Computed values

We ran DFT-PBEsol on a 2D sheet of W3Se5S and found that its a-axis lattice constant is 5.626 Å and its separation of the outermost nuclei along the surface normal is 3.396 Å.
We ran PET-OMAD-S+D3(BJ) (machine-learned potential) on Sn3SSe5 (Cm) and found that its bulk modulus B is 46 GPa.
We ran DFT-PBE on Li2CSe3 (P63/mcm, no. 193) and found that its density of states N(E) averaged over approximately E_F ± 0.4 eV is 0.181 states/eV per atom.
When Ti2ZrN3 (P-3m1, no. 164) is calculated with DFT-r2SCAN, the volume per atom is 10 Å³/atom.
When the (10-10) surface of α-Ta2C (d_slab = 10.7 Å) is calculated with DFT-PBEsol, the density of states N(E) averaged over approximately E_F ± 0.2 eV is 0.687 states/eV per atom.
When AlGa2PAs2 (P3m1, no. 156) is calculated with DFT-r2SCAN, the calculated largest gap near E_F is 1.199 eV and the calculated E_LUMO − E_HOMO is 1.199 eV.
When the (100) surface of NiCoGe2 (Pmn21, no. 31) (d_slab = 5.1 Å) is calculated with DFT-PBE, the density of states N(E) averaged over approximately E_F ± 0.4 eV is 0.757 states/eV per atom.
We ran RPBE on the (111) surface of face-centered cubic Pd (d_slab = 13.4 Å) (remark: doubtful: it includes the strain energy of another functional's geometry) and found that its surface energy is 1.1 J/m2. As measured, Pd (fcc, Fm-3m) has a mean surface energy of 2.1 J/m².